First-principles data

Within RPBE on rescaled r2SCAN geometries, B trapped at a vacancy of Al in Ta$_{2}$AlC in P6$_{3}$/mmc (remark: not checked against measurements; the lowest interstitial has a host atom off its site, which may take a high barrier to reach; in the undisturbed crystal it would dissolve less, bind to vacancies more strongly and perhaps move faster) is found to have a log₁₀ c$_{v}$ for 50% B trapping at 100 °C (c$_{v}$ in vacancies per host atom) of -17.8, a log₁₀ c$_{v}$ for 50% B trapping at 400 °C (c$_{v}$ in vacancies per host atom) of -10.5 and a log₁₀ c$_{v}$ for 50% B trapping at 800 °C (c$_{v}$ in vacancies per host atom) of -7.2.
Within PBEsol on rescaled r2SCAN geometries, B trapped at a vacancy of Ti in Ti$_{2}$AlN in P6$_{3}$/mmc (remark: not checked against measurements) is found to have a log₁₀ c$_{v}$ for 50% B trapping at 100 °C (c$_{v}$ in vacancies per host atom) of -10.5, a log₁₀ c$_{v}$ for 50% B trapping at 400 °C (c$_{v}$ in vacancies per host atom) of -6.5 and a log₁₀ c$_{v}$ for 50% B trapping at 800 °C (c$_{v}$ in vacancies per host atom) of -4.7.